{"compound": "Cd2ZnSeTe2", "space_group": "Cm, monoclinic", "method": "MACE-MPA-0 (machine-learned potential)", "cell volume per atom [Å^3/atom]": 31.9}
{"compound": "Fe2Ga2S5", "space_group": "P6_3/mmc, hexagonal", "system": "two-dimensional structure, 2 layers", "method": "DFT-LDA", "remark": "not the ground state; doubtful: the cells may differ in a second way, such as a distortion that only some of them made, so their differences needn't come from the stated change", "N(E) within ~0.2 eV of EF [states/eV per atom]": 0.956}
{"compound": "Ba2CaPbSe4", "space_group": "P2/m, monoclinic", "method": "GGA-PBEsol", "G_Hill [GPa]": 25.00, "Young's modulus (Voigt–Reuss–Hill average) [GPa]": 63.47, "ν_VRH": 0.269, "polycrystalline longitudinal sound velocity [km s⁻¹]": 3.752, "transverse sound velocity vt of the polycrystalline aggregate [km s⁻¹]": 2.108, "ΘD (elastic) [K]": 222.5}
{"compound": "PtPd6Au2", "space_group": "C2/m", "system": "(100) surface, 16.7 Å film", "method": "GGA-PBEsol", "electron work function [eV]": 5.13}